Computed values

Cs2HI [R-3m] by r2SCAN+rVV10 -> E_form -1.0 eV per atom
CaNb₂F₁₂ [C2, #5] by r2SCAN+rVV10 -> mean Ca Bader volume 11.9 Å³, mean Nb Bader volume 8.6 Å³, mean F Bader volume 15.2 Å³
CeHfV₂O₆ [P1, #1] by r2SCAN+U -> 5d orbital population per Ce atom (occupied states) 1.2, Ce 5d-band center vs. VBM (occupied states) -5.41 eV, 4f orbital population per Ce atom (occupied states) 1.2, Ce 4f-band center vs. VBM (occupied states) -0.35 eV, 5d orbital population per Hf atom (occupied states) 1.7, Hf 5d-band center vs. VBM (occupied states) -5.82 eV
AcPuO5 [Immm] by r²SCAN -> magnetic moment 0.0 Bohr magnetons per atom
Sc2Ni2Si [Immm] by r²SCAN -> shear modulus of elasticity 47.1 GPa, E 126 GPa, Poisson coefficient 0.34, crystallographic density D_x 5.12 g/cm³, inverse volume compressibility 127 GPa, universal anisotropy 1.8
Au₂MnAl [P4/mmm, #123] by r²SCAN -> Au 5d partial density of states at the Fermi level per eV per Au atom 0.071, Mn 3d partial density of states at the Fermi level per eV per Mn atom 0.30, Al 3p partial density of states at the Fermi level per eV per Al atom 0.29
MnTaMoO₆ [P4₂nm, #102] by r2SCAN+U -> manganese electric field gradient (V_zz) -4.48 ×10²¹ V/m², η of the EFG at Mn 0.51, magnitude of e²qQ/h at the Mn site 35.7 MHz, highest Mn NQR frequency 10.2 MHz, tantalum electric field gradient (V_zz) -23.9 ×10²¹ V/m², η of the EFG at Ta 0.91
TiV3N4 [Pm-3m] by r²SCAN -> ħω_p 2.42 eV, Fermi velocity v_F (rms) 2.00 ×10⁵ m/s, resistivity–mean free path product (ρλ) 19.0 ×10⁻¹⁶ Ω m²
YPd₄CuZn₂ [R3̄m, #166] by r²SCAN -> ħω_p 4.95 eV, Fermi velocity v_F (rms) 5.94 ×10⁵ m/s, resistivity–mean free path product (ρλ) 12.5 ×10⁻¹⁶ Ω m², minimum unscreened plasma frequency 3.84 eV, ω_p,max 5.42 eV, resistivity–mean free path product along the best axis 10.7 ×10⁻¹⁶ Ω m²
SrPd2Ga5 [Immm] by r²SCAN -> interband imaginary permittivity ε″ at 0.5 eV 51, interband imaginary permittivity ε″ at 0.75 eV 46, interband imaginary permittivity ε″ at 1 eV 44, interband imaginary permittivity ε″ at 1.25 eV 41, interband imaginary permittivity ε″ at 1.5 eV 36, interband imaginary permittivity ε″ at 2 eV 23
CsNa4Br5 [C2/m] by r2SCAN+rVV10 -> average Bader charge of Cs 0.82 e, average Bader charge of Na 0.88 e, average Bader charge of Br -0.87 e
Hf₃ZnAl₂ [P4/mmm, #123] by r²SCAN -> 5d orbital population per Hf atom (occupied states) 3.3, centroid of the occupied Hf 5d PDOS (E_F = 0) -1.99 eV, 3d orbital population per Zn atom (occupied states) 9.9, centroid of the occupied Zn 3d PDOS (E_F = 0) -7.38 eV, 3p orbital population per Al atom (occupied states) 2.3, centroid of the occupied Al 3p PDOS (E_F = 0) -3.07 eV